SrGa2AlGe (space group Imm2); r²SCAN; interband ε2 (0.5 eV) 21; interband ε2 (0.75 eV) 29; interband ε2 (1 eV) 25; interband ε2 (1.25 eV) 22; interband ε2 (1.5 eV) 27; interband ε2 (2 eV) 28
Sc₆GeSe₅ (space group C2/m); r²SCAN; interband ε2 (3 eV) 6.5; interband ε2 (5 eV) 7.9